Crystal; Space group; System; experiment; Functional; Calculated band gap [eV]
V10Sn3Si3; P-62m; -; -; r²SCAN; 0.00
4H-SiC; P63mc, No. 186; under biaxial strain of -2.4% in the (0001) plane, other dimensions fixed; SiC (4H, P63mc): band gap 3.28 eV (p-type); GGA-PBEsol; 1.93
Ta6Co7 intermetallic; R-3m, No. 166; +4.5% [11-20]/[1-100] shear strain; -; GGA-PBEsol; 0.00
AlNbO4; Imm2; +3% biaxial strain in the (001) plane, other dimensions held; -; GGA-PBE; 3.55